Computed values

Q: What does GGA-PBEsol give for hexagonal La3Pd2NiSn3 [P-62m]?
A: The single-crystal elastic constant C33 is 145.3 GPa, the single-crystal elastic constant C44 is 52.42 GPa, the Poisson's ratio from the Hill-averaged bulk and shear moduli is 0.291, the aggregate compressional wave velocity V_P is 4.220 km s⁻¹, the aggregate shear-wave velocity V_S is 2.292 km s⁻¹ and the Debye temperature Θ_D from the average sound velocity is 269.3 K.